Simulation summary

We ran DFT-r2SCAN on an O atom (bonded to 2 In and 1 Ga; 2.54 Å from the defect) at interstitial H (charge -1; as a hydroxyl; nearest metals Ga at 2.5 Å, In at 2.6 Å, In at 2.7 Å, Ga at 2.8 Å and In at 3.1 Å) in amorphous In-Ga-Zn oxide (In:Ga:Zn = 4:1:1) (remark: such values missed their lab check; a learned potential made the glass; metals trap two of the electrons, and in HSE06 such forms are almost never as stable as charge +1; includes a lasting rearrangement of the glass) and found that its quadrupole coupling C_Q of ¹⁷O is 5.49 MHz and its field-gradient asymmetry η is 0.28.
We ran r²SCAN+rVV10 on one Ir atom on free-standing monolayer 1H-MoTe2 with one Te vacancy in the upper face (where it lands from above) and found that its Bader charge of Ir is -0.68 e, its Hirshfeld moment of Ir is 0.37 μB, its net spin moment is 1 μB, its shortest Ir-Mo distance is 2.38 Å and its shortest Ir-Te distance is 2.83 Å.
When Ta(CH3)* + H* → Ta* + CH4* on TaSi2 (10-12), Si-terminated surface is calculated with RPBE//rev-vdW-DF2 (remark: this method puts whole depositions too far uphill), the reaction energy (each species adsorbed separately) is 0.48 eV.
When an S vacancy in the near-interface region of amorphous HfO2 on a single MoS2 layer (1.5 Å into the monolayer MoS2 from interface 1, total charge +1, reaction: H in the S vacancy → the vacancy + H on a nearby anion) is calculated with HSE06+D3(BJ) (remark: one path at one site in one model; not checked against measurements), the forward barrier is 1.54 eV.